DFT results

Ru2Si (210) (#62) was studied in r2SCAN meta-GGA, where its surface energy equals 2.26 J/m2.
Within r2SCAN meta-GGA, CaMgPd (100) (#62) is found to have a surface energy of 0.90 J/m2.
Within r2SCAN+rVV10, Bi3Te2S (0001) (#164) is found to have a surface energy of 0.15 J/m2.
HgCd4S5 (11-26) (#160) was studied in r2SCAN meta-GGA (remark: perhaps lowered by a distortion), where its surface energy equals 0.57 J/m2.